Calculated properties

Compound  Space group  System  Theory  Remark  Result
trigonal Nb3Si5C8  P3m1  at 3 GPa  PET-OMat-S (machine-learned potential)  -  volume per atom 11.8 Å³ per atom
orthorhombic Mn-Fe-Pt-Ni compound MnFe3PtNi  Pmm2  -  GGA-PBEsol  doubtful  magnetic moment 0.94 Bohr magnetons per atom
triclinic Cs2ScAlC4O12  P-1  -  rMS-RPBEl  -  volume per atom 15.0 Å³ per atom
1T-TaTe2  P-3m1  -  rVV10  -  formation energy per atom -0.23 eV atom⁻¹